Computed values

At the r²SCAN+rVV10 level, AlN(10-10), with one F on each top Al and one H on each top N, after replacing 3.2 N per nm² by 3 F each (cell area 0.93 nm²) (remark: a rebuilt layer, which a real surface needn't reach) shows a mean net atomic charge (Bader) before modification, surface Al that gains 1 added F neighbours of 2.51 e, a mean QTAIM (Bader) atomic charge of surface Al in the modified surface, 1 added F attached of 2.53 e, an initial mean bond distance to back-bonded N neighbors, intact bonds, for surface Al that takes up 1 added F of 1.882 Å and a mean bond distance from surface Al carrying 1 added F to its back-bonded N neighbours, intact bonds, after modification of 1.856 Å.
According to r²SCAN+rVV10, initially unpassivated TiN(100) with hydrogen adsorbed to an areal density of 1.4 atoms/nm² (cell area 0.71 nm²) has a mean net atomic charge (Bader) before modification, surface Ti that gains 1 added H neighbours of 1.84 e, a mean QTAIM (Bader) atomic charge of surface Ti in the modified surface, 1 added H attached of 1.92 e, an initial mean bond distance to back-bonded N neighbors, intact bonds, for surface Ti that takes up 1 added H of 2.092 Å and a mean bond distance from surface Ti carrying 1 added H to its back-bonded N neighbours, intact bonds, after modification of 2.145 Å.
At the r²SCAN+rVV10 level, MgO(100), bare before modification, with each of 2.8 O per nm² replaced by 2 F (cell area 1.41 nm²) (remark: a rebuilt layer, which a real surface needn't reach) shows a mean net atomic charge (Bader) before modification, surface Mg that gains 1 added F neighbours of 1.74 e, a mean QTAIM (Bader) atomic charge of surface Mg in the modified surface, 1 added F attached of 1.75 e, an initial mean bond distance to back-bonded O neighbors, intact bonds, for surface Mg that takes up 1 added F of 2.098 Å and a mean bond distance from surface Mg carrying 1 added F to its back-bonded O neighbours, intact bonds, after modification of 2.080 Å.
According to r²SCAN+rVV10, initially bare amorphous Al2O3, after adsorbing 2.7 HF per nm² (1.11 nm² cell) (remark: a rebuilt layer, which a real surface needn't reach; one patch of a glass that a learned potential made) has a mean net atomic charge (Bader) before modification, surface O that gains 1 added H neighbours of -1.68 e, a mean QTAIM (Bader) atomic charge of surface O in the modified surface, 1 added H attached of -1.49 e, an initial mean bond distance to back-bonded Al neighbors, intact bonds, for surface O that takes up 1 added H of 1.703 Å and a mean bond distance from surface O carrying 1 added H to its back-bonded Al neighbours, intact bonds, after modification of 1.865 Å.
According to r²SCAN+rVV10, initially unpassivated, dimerized germanium (100) in the buckled p(2×2) structure, after adsorbing 6.3 bromine atoms per nm² (cell area 1.28 nm²) has a mean net atomic charge (Bader) before modification, surface Ge that gains 1 added Br neighbours of 0.07 e, a mean QTAIM (Bader) atomic charge of surface Ge in the modified surface, 1 added Br attached of 0.42 e, a mean Ge–Ge back-bond length before modification, for back bonds that stay intact, surface Ge bonded to 1 of the added Br of 2.500 Å and an avg. Ge-Ge back bond length, modified surface, intact bonds, surface Ge with 1 added Br of 2.471 Å.
At the r²SCAN+rVV10 level, a rearranged surface-fluorinated rutile TiO2(110) slab (terminal F_t and bridging F_br) with HF adsorbed at an areal density of 7.0 nm⁻² (cell area 1.15 nm²) (remark: a rebuilt layer, which a real surface needn't reach; sensitive to the slab's thickness) shows a mean Bader charge of lifted surface O bonded to 2 H from the added atoms, before modification of -1.18 e, a final mean Bader charge on lifted surface O with 2 bonds to added H of -1.22 e, an average length of the intact O–Ti back bonds before surface modification (lifted surface O bonded to 2 added H) of 1.922 Å and a final mean length of the O–Ti back bonds that survive modification, for surface O lifted and bonded to 2 added H of 2.083 Å.
At the r²SCAN+rVV10 level, 4H-SiC(0001), with one H on each top Si atom, after adsorbing 2.0 H per nm² (cell area 0.98 nm²) (remark: a rebuilt layer, which a real surface needn't reach; on the hexagonally stacked one of this polytype's two terraces) shows a mean net atomic charge (Bader) before modification, surface Si that gains 1 added H neighbours of 2.89 e, a mean QTAIM (Bader) atomic charge of surface Si in the modified surface, 1 added H attached of 2.88 e, an initial mean bond distance to back-bonded C neighbors, intact bonds, for surface Si that takes up 1 added H of 1.885 Å and a mean bond distance from surface Si carrying 1 added H to its back-bonded C neighbours, intact bonds, after modification of 1.860 Å.
According to r²SCAN+rVV10, amorphous HfO2 with 6.7 OH per nm², after adsorbing 6.7 HF per nm² (1.20 nm² cell) (remark: a rebuilt layer, which a real surface needn't reach; one patch of a glass that a learned potential made) has a mean net atomic charge (Bader) before modification, surface Hf that gains 1 added F neighbours of 2.71 e, a mean QTAIM (Bader) atomic charge of surface Hf in the modified surface, 1 added F attached of 2.74 e, an initial mean bond distance to back-bonded O neighbors, intact bonds, for surface Hf that takes up 1 added F of 2.135 Å and a mean bond distance from surface Hf carrying 1 added F to its back-bonded O neighbours, intact bonds, after modification of 2.139 Å.